According to r2SCAN ΔSCF on r2SCAN+rVV10 geometries, a surface Hf atom (bonded to 5 O, and to N of the adsorbate; 0.9 Å below the adsorbate-free surface's top heavy atom) beside intact adsorbed N2 on pristine monoclinic HfO2(001) (coverage 0.95 per nm²) (remark: its lab check passed, but had no case like this; the surface is metastable, as it has a lower form; less sure for a transition metal in a compound) has a Hf 4f7/2 binding energy shift relative to the substrate peak of 0.12 eV, an initial-state term of ΔEB(Hf 4f7/2) relative to the substrate line of -0.06 eV and a relaxation contribution to the Hf 4f7/2 chemical shift with respect to the substrate peak of 0.18 eV.